Within PBEsol on rescaled r2SCAN geometries, cleavage through a sheet of interstitial He in the (111) plane of Ir (space group Fm-3m) (3.91 He per nm² or 1 per 4 primitive cells of the plane, neutral cell, cut between atomic planes 2.22 Å apart) (remark: not checked against measurements) is found to have a change in the rigid work of separation per He atom (from the pure crystal's) of -3.49 eV, a peak traction (in rigid separation, estimated at r2SCAN's peak opening) of 25.3 GPa and a relative change in the peak traction (from the pure crystal's, estimated at r2SCAN's peak opening) of -43.4 %.